First-principles data

[ωB97X-D3(BJ)] gas-phase silylation Co(acac)2 + SiHCl3 → Co(SiCl3)(acac) + Hacac, Hacac: acetylacetone (enol), acac: acetylacetonate: Co–O interatomic distance for the bond that reacts in the first reactant = 1.95 Å, first-reactant Mayer bond order for the Co–O bond that undergoes reaction = 0.97, net charge on the Co atom in reactant 1 by Hirshfeld partitioning = 0.43 e, R_H–Si (reacting bond in reactant 2) = 1.47 Å, MBO of the reacting H–Si bond in reactant 2 = 0.94